Calculated properties

a-Al$_{2}$O$_{3}$ with a surface OH coverage of 7.2 per nm², tetrakis(dimethylamido)molybdenum adsorbed on a full inhibitor layer of aniline (bound by aniline + OH* → C6H6N* + H2O; 4.5 per nm²), cell footprint 1.11 nm² by rev-vdW-DF2//r2SCAN+rVV10 (remark: not checked against measurements; one patch of a glass that a learned potential made; the slab has a lower form) => non-dissociative adsorption energy (negative if bound) -0.58 eV